At the r²SCAN level, monoclinic Li3Co2Fe2O8 in C2/m, No. 12 shows a calculated electronic band gap of 0.57 eV.

At the PBE level, LaGdFeSi2 in C2/m shows a magnetic moment per atom of 0.00 μB/atom.

At the r²SCAN level, tetragonal Ni4BeAl in P4/mmm, No. 123 shows a density ρ of 7.35 g cm⁻³, a formation energy with respect to competing phases of 9 meV per atom, an E_coh of 4.76 eV per atom and a density of states at the Fermi energy of 0.45 per eV per atom.

According to r2SCAN+U+rVV10, trigonal TiV2Cl6 in P-31c, No. 163 has a magnetic moment per atom of 0.00 μB/atom.